| compound | system | functional | remark | ⁹¹Zr Fermi contact term A_iso [MHz] |
|---|---|---|---|---|
| m-ZrO2 | Zn_Zr, charge -1, spin 1/2, about C1 symmetry, nucleus: Zr with 7 O at 2.06 to 2.28 Å, 2.13 Å from the atom with the most spin | HSE06 | this charge is never the stable one; the isotropic part is numerically unsure by about 3 MHz; the isotropic part lacks core polarization | 10.5 |